Simulation summary

ordered GeS<sub>0.25</sub>Se<sub>0.5</sub>Te<sub>0.25</sub> [#99]
functional: PBEsol
lowest optical phonon at the zone centre (negative if imaginary): -104.8 cm⁻¹

Ag1 Ga2 In1 Sc4 [#166]
functional: PET-OMat-S (machine-learned potential)
lowest optical phonon at the zone centre (negative if imaginary): 54.05 cm⁻¹

Zr4Si2CN [P-3m1]
functional: PBEsol
lowest optical phonon at the zone centre (negative if imaginary): 86.90 cm⁻¹

CaAgTeBr [R-3m]
functional: PET-MAD-S 1.6+D3(BJ) (machine-learned potential)
lowest optical phonon at the zone centre (negative if imaginary): 29.57 cm⁻¹

Al2 Cu2 In1 Sc2 Sn1 [#65]
functional: HSE06
lowest optical phonon at the zone centre (negative if imaginary): 53.72 cm⁻¹

Hf3 Mg1 N4 [#139]
functional: MACE-MPA-0 (machine-learned potential)
lowest optical phonon at the zone centre (negative if imaginary): 98.91 cm⁻¹

C6H21AlN3P [Cc]
functional: PET-OMAD-S+D3(BJ) (machine-learned potential)
lowest optical phonon at the zone centre (negative if imaginary): -27.73 cm⁻¹

Al2 Ga2 N1 P3 [#8]
functional: PBEsol
lowest optical phonon at the zone centre (negative if imaginary): 86.35 cm⁻¹

Cs1 P1 Zn1 [#187]
functional: BEEF-vdW
lowest optical phonon at the zone centre (negative if imaginary): 65.98 cm⁻¹

As2 Au1 In3 S2 [#115]
functional: PBEsol
lowest optical phonon at the zone centre (negative if imaginary): -25.53 cm⁻¹

AgBC4P4 [P-43m]
functional: PBEsol
lowest optical phonon at the zone centre (negative if imaginary): -54.45 cm⁻¹
mean electronic relative permittivity: 3.885
onset of strong absorption (10 per μm): 3.010 eV
reflectance at 589 nm: 18.10 %
refractive index at 589 nm: 2.481
extinction coefficient at 589 nm: 0.000

Al3 Co1 Ti4 [#8]
functional: PET-OMat-S (machine-learned potential)
lowest optical phonon at the zone centre (negative if imaginary): 92.39 cm⁻¹

Ga1 Pd1 S8 W4 [#216]
functional: GFN1-xTB (tight binding)
lowest optical phonon at the zone centre (negative if imaginary): 63.09 cm⁻¹

Mn2FeRh2CoAl2 [P-4m2]
functional: PBEsol
lowest optical phonon at the zone centre (negative if imaginary): 123.0 cm⁻¹

Ni3 W4 [#191]
functional: EAM (force field)
lowest optical phonon at the zone centre (negative if imaginary): 98.93 cm⁻¹

Re3Si [Fm-3m]
functional: PBEsol
lowest optical phonon at the zone centre (negative if imaginary): 137.1 cm⁻¹